According to PBEsol, NiPtGe (space group P4/nmm, tetragonal) has an enthalpy of formation of -0.42 eV/atom.
At the mBEEF level, CaBa2O3 (space group Immm, orthorhombic) shows an enthalpy of formation of -2.87 eV/atom.
At the PBEsol level, Ga2Zn3CdAg2S8 (space group P1, triclinic) shows an enthalpy of formation of -0.65 eV/atom.
According to PBEsol, NiCaCN (space group P4/nmm, tetragonal) has an enthalpy of formation of -0.59 eV/atom.